Within r2SCAN molecular dynamics, the recoil ejection of F from the surface of fluorinated monoclinic ZrO2(-111) surface with 18.0 F atoms per nm² (7.175 eV F recoil perpendicular to and away from the surface, outermost site, 1 F–Zr surface bond, cell area 1.33 nm², 0 K, one run) is found to have a ΔPE at 6.56 fs of 1.56 eV, a ΔPE at 14.32 fs of 3.34 eV, a ΔPE at 22.14 fs of 4.41 eV, a ΔPE at 33.57 fs of 5.32 eV, a ΔPE at 47.31 fs of 5.72 eV and a ΔPE at 62.81 fs of 5.94 eV.
Within GGA-PBEsol, the Mg monomer at an A step (square microfacet) on Re(0001) is found to have an adsorption energy difference between the foot of the step and the terrace (step minus terrace, negative if the step is favored) of -0.628 eV.
The reaction O-Ti(OEt)3* + H2O → O-Ti(OH)(OEt)2* + EtOH (co-reactant's ligand exchange; following O-H* + Ti(OEt)4 → O-Ti(OEt)3* + EtOH; the grafted Ti is bonded to one O of the surface) on α-cristobalite SiO2(101) surface with 4.9 single silanol groups/nm² (simulation box cross-sectional area: 1.63 nm2) was studied in r2SCAN+rVV10, where its E_HOMO − E_vac of the slab after the reaction step with any gaseous product removed equals -7.22 eV, its E_LUMO − E_vac of the slab after reaction, with any gaseous byproduct removed equals -2.20 eV and its change in slab dipole per cell along the outward normal from before to after the step, once any volatile product has left equals -0.25 e Å.
The reaction Ge-Se + H2 → Ge-H + H-Se of one molecule with one Ge-Se bond in GeSe2 with an amorphous structure (for one representative 2.36 Å Ge–Se bond, attacked Ge coordinated by 4 Se, leaving Se by 2 Ge, Ge–Se–Ge angle 102°) was studied in transition-state theory on r2SCAN+rVV10 (remark: not checked against measurements; a learned potential made the glass; no tunnelling or back reaction), where its log10 prefactor (s⁻¹, incl. ZPE term, 900 °C) equals 12.1.
An O atom (in C8H19HfO3; bonded to H and Hf, and to Hf of the surface) of the adsorbed product of the step O-Hf(OtBu)3* + H2O → O-Hf(OH)(OtBu)2* + tBuOH (earlier: Hf(OtBu)4 binds at O-H and loses OtBu as tBuOH) on hydroxylated (-111) surface of monoclinic HfO2 with 2.3 terminal and 2.3 bridging OH groups per nm² (adsorbate coverage of 0.76 per nm²) was studied in PBEsol ΔSCF on r2SCAN+rVV10 geometries (remark: its lab check passed, but had no case like this; the product may have lower forms), where its O 1s core-level binding energy (CLBE, from the surface's pre-adsorption vacuum level, aligned to one measured peak) equals 537.34 eV and its ΔBE(O 1s) vs. the substrate peak equals 1.99 eV.
Al on Ga's site next to a vacancy of Ga in wurtzite GaN (P63mc) (net spin 1 μB at charge -2 and 0 μB at charge -3) was studied in DD-r2SCAN + one-dimensional multiphonon theory with HSE06 coupling (remark: such values missed their lab check badly, and real capture can be far faster), where its direct nonradiative multiphonon electron capture cross section at room temperature, initial charge state -2 equals 6.9e-21 cm².
Sn replacing Ga near the amorphous SiO2/amorphous InGaZnO4 interface (structural model 2) (6.3 Å into the amorphous InGaZnO4 from interface 1, at a site bonded to 4 O, Fermi level at the VBM of amorphous InGaZnO4, against grey Sn and α-Ga) was studied in HSE06 hybrid DFT (remark: one site in one model; a hybrid's energy for a metal is a doubtful reference; not checked against measurements), where its formation energy of the defect with charge q = +1 equals -0.83 eV.
Within RPBE + harmonic transition-state theory on rescaled r2SCAN geometries and vibrations, phosphorus interstitial migration in TaSi2 (P6222) (migration through the Si site with P kicking out its occupant, direction of minimum diffusivity, (001) in-plane) (remark: not checked against measurements; one saddle of the network is mostly a move of host atoms, with an assumed prefactor; most of the impurity would be trapped at vacancies, so a measured diffusivity would be lower) is found to have a log10 of the diffusion coefficient in m²/s at 100 °C of -15.8, a log10 of the diffusion coefficient in m²/s at 400 °C of -11.5, a log10 of the diffusion coefficient in m²/s at 800 °C of -9.5, an apparent activation energy of the diffusion coefficient at 400 °C of 0.71 eV and a log10 D_0 (D_0 in m²/s, T = 400 °C) of -6.2.
One impact of a neutral 25 eV F atom on single-layer MoS2 nanosheet (impacting along the normal, in-plane distances 1.44 Å and 1.89 Å from two uppermost S atoms, at 0 K, when the force on the projectile peaks) was studied in r2SCAN meta-GGA (remark: not checked against measurements; one trajectory, not a mean), where its potential energy U, with U = 0 for the slab at rest and the projectile infinitely far away equals 5.25 eV.
the gas-phase reaction MoCp2 + Si(OOH)(OSiH3)3 → MoH(OOSi(OSiH3)3)Cp2 (second reactant: a molecular model of a hydroperoxide; surface modeled: silica) was studied in ωB97M-V//ωB97X-D3(BJ) (remark: not checked against measurements), where its reaction enthalpy ΔH_r (298 K) equals -148.3 kJ/mol, its reaction free energy ΔG at 100 °C and 1 bar equals -59.7 kJ/mol, its reaction free energy ΔG at 200 °C and 1 bar equals -36.0 kJ/mol, its reaction free energy ΔG at 300 °C and 1 bar equals -12.4 kJ/mol and its reaction free energy ΔG at 400 °C and 1 bar equals 11.0 kJ/mol.
Within r2SCAN on HSE06 geometries, a chromium-for-zinc substitution in zincite (ZnO) (charge +1, spin 3/2, about Cs symmetry, nucleus: Cr with 4 O at 1.88 to 1.92 Å, part of the defect and with the most spin) is found to have an integrated spin magnetization in the atom's Voronoi volume of 2.728 electrons.
Within r2SCAN+rVV10 on r2SCAN geometries, Ge_i in amorphous TiO2 (charge state q = +4, arithmetic mean over cells) (remark: not checked against measurements; a learned potential made the glass; a lower path may be missing) is found to have an E_m (10 Å, from lowest-energy site) of 2.88 eV.
Within HSE06 hybrid DFT, Al/H co-substituted tetragonal Hf0.5Zr0.5O2 of space group P42/nmc, with Al on 6.25% of cation sites and H on 3.12% of anion sites (stress-free, Hf15Zr15Al2O62H2 SQS supercell, one configuration) (remark: not checked against measurements; the tetragonal cell is distorted, and is tetragonal only on average; the cell is held, and may deform if free) is found to have a mean optical dielectric constant of 4.47.
Within LC-ωPBE-D3(BJ)/SMD//B3LYP-D4, acidic Sn–O hydrolysis (cluster: Sn(OH)3-OSn(OH)3, model for: SnO2, etchant: aq. H3O⁺) (1 M etchant, +6 explicit H2O, hydrolytic cleavage) (remark: this method missed its lab check; includes the metal's uptake of water; the metal may hold too few waters; forms with a further bridge, which can be much lower, were left out) is found to have a Gibbs energy change ΔG for forming the prereaction complex from the separated reactants at 25 °C of -125.4 kJ/mol, a Gibbs energy of the transition state relative to the separated reactants (Sn-O breaks and 2 H transfers, 25 °C) of -64.8 kJ/mol and a product-complex free energy at 25 °C, referenced to the free reactants of -98.3 kJ/mol.
Nb on Si's site in 4H-SiC (P63mc) (4H polytype, charge 0, spin 1/2, on the quasi-cubic site of Si, about C1 symmetry, nucleus: C with 3 Si at 1.86 to 1.87 Å and 1 Nb at 2.12 Å, 2.12 Å from the atom with the most spin) was studied in PBEsol on HSE06 geometries (remark: not fully relaxed), where its ¹³C isotropic hyperfine parameter a_iso equals -11.4 MHz, its ¹³C anisotropic hyperfine parameter b (A∥ = a + 2b) equals 1.18 MHz and its integrated spin magnetization in the atom's Voronoi volume equals 0.031 electrons.
Within r2SCAN ΔSCF, an O atom (neighbours Zn at 1.89 Å (which has 4 O), Zn at 1.93 Å (4 O), Zn at 2.09 Å (4 O), In at 2.11 Å (5 O)) in a-In-Zn-O (cation ratio In:Zn = 1:3) (quenched, defect-free, sample ID 6) (remark: not checked against measurements; a learned potential made the glass) is found to have an O 1s core-level binding energy shift relative to the O average in the defect-free film of -0.01 eV.
An O atom (bonded to 4 Zn; 3.04 Å from the defect) at interstitial H (charge -1; as a hydroxyl; nearest metals Zn at 2.2 Å, Zn at 2.3 Å, Zn at 2.4 Å, Zn at 2.4 Å and Zn at 2.5 Å) in a-In-Zn-O (cation ratio In:Zn = 1:5) was studied in r2SCAN meta-GGA (remark: such values missed their lab check; a learned potential made the glass; metals trap two of the electrons, and in HSE06 such forms are almost never as stable as charge +1; includes a lasting rearrangement of the glass), where its oxygen-17 quadrupolar coupling C_Q equals 1.89 MHz and its asymmetry parameter of the nuclear quadrupole interaction equals 0.61.
A Ga atom (with a share of the trapped electrons; neighbours O at 1.87, 1.96 and 2.21 Å; nearest metal In at 2.68 Å; 1.25 Å from the defect) at an O vacancy (charge 0; the missing O was bonded to 1 In and 2 Ga; nearest metals Ga at 1.2 Å, In at 2.2 Å, Ga at 2.6 Å, Ga at 2.8 Å and Ga at 3.5 Å) in amorphous In-Ga oxide (In:Ga = 1:2) was studied in LAK on r2SCAN geometries (remark: such values missed their lab check; a learned potential made the glass), where its ⁷¹Ga NMR quadrupolar coupling parameter C_Q equals 32.4 MHz and its asymmetry parameter of the nuclear quadrupole interaction equals 0.37.
Cu_6 supported on non-terminated Si(100) with a p(2×2) buckled-dimer structure (best structure from the search, no reaction with the substrate) was studied in HSE06+D3(BJ)//r2SCAN+rVV10 (remark: the same calculation in r2SCAN+rVV10 missed its lab check; may include a change of the surface itself; an atom lies within the surface; includes the cost of raising sunken adatoms to the surface; the intact adatom is only metastable), where its −E_form per atom of the adsorbed cluster, relative to isolated adatoms (positive = stable) equals 0.32 eV.
An ordered monolayer of the phosphonic acid C4H11O3P (R-PO(OH)2 → RPO3H* + H*, R = butyl, H* on a surface anion) on bare rutile SnO2(110) (areal density 4.66 nm⁻², 2-molecule supercell) was studied in BEEF-vdW on rev-vdW-DF2 geometries (remark: this kind of calculation missed its lab check; sensitive to the slab's thickness; such changes were mostly too negative; not every molecule is bonded to the surface; protons moved, so the layer isn't quite the equation's product), where its ΔWF upon coating (vacuum-level offset, band bending not included) equals -2.10 eV.
The band of the symmetric N-H stretch of NH2 bonded to two Ir (2 modes per cell) at the reacting site after the step N2H4 → NH2* + NH2* (N2H4 dissociates at its N-N bond) on bare Ir(111) surface (computational cell 1.0 nm² in area) was studied in rev-vdW-DF2 (remark: such values missed their lab check in r2SCAN+rVV10; the product may have lower forms), where its harmonic band position averaged over modes with intensities as weights equals 3297 1/cm.
Within GGA-PBEsol, the band of the O-H stretch of weakly hydrogen-bonded OH bonded to three La (2 modes per cell) at the reacting site after the step O-H* + MoO2Cl2 → O-MoO2Cl* + HCl on hydroxylated h-La2O3(0001) slab carrying 10.0 OH groups per nm² (computational cell 1.2 nm² in area) (remark: not checked against measurements; one of several forms of this termination; the product may have lower forms) is found to have an absolute IR intensity A per cell (E-field perpendicular to the surface) of 42 km/mol.
Within optB86b-vdW on r2SCAN geometries, a germanium-for-boron substitution in TiB2 (P6/mmm) (remark: not checked against measurements; may not be converged with the cell's size) is found to have a solution energy of Ge relative to bulk Ge and bulk B of 4.37 eV.
Within HSE06-D3(BJ)//r2SCAN+rVV10, the reaction O-H* + Si(NMe2)4 → O-Si(NMe2)3* + HNMe2 (first ligand exchange) on hydroxylated α-Al2O3(0001) with 15.3 bridging OH per nm² (simulation box cross-sectional area: 1.37 nm2) (remark: not checked against measurements) is found to have an adsorption energy E_ads of the reactant (negative = exothermic) of -0.95 eV, a reaction energy after byproduct desorption, relative to the separated reactants of -0.62 eV, an energy of the separated products relative to the separated reactants for the best site identified of -0.69 eV, an energy of reaction with all products still adsorbed, relative to the isolated reactants of -1.11 eV and a volatile by-product desorption energy of 0.49 eV.